Calculated properties

Compound & Space group & Case & Theory & Remark & log10 diffusivity (m²/s, T = 100 °C) & log10 diffusivity (m²/s, T = 400 °C) & log10 diffusivity (m²/s, T = 800 °C) & Arrhenius activation energy E$_a$ of diffusion at 400 °C [eV] & log10 D$_0$ (D$_0$ in m²/s, T = 400 °C) \\
\hline
TiSi2 & Fddd & Br migration by the interstitial mechanism, at rest Br takes a site of Si and pushes that atom out, with a the shortest axis and c the longest, in the slowest direction, along [010] & PBEsol + harmonic transition-state theory on rescaled r²SCAN geometries and vibrations & not checked against measurements; the small cell strains the saddle, raising its energy; most of the impurity would be trapped at vacancies, so a measured diffusivity would be lower & -37.4 & -24.1 & -17.9 & 2.22 & -7.4 \\
CuAl2 & I4/mcm & C migration by the interstitial mechanism, in the fastest direction, along [001] & PBEsol + harmonic transition-state theory on rescaled r²SCAN geometries and vibrations & not checked against measurements & -15.2 & -10.8 & -8.8 & 0.72 & -5.4 \\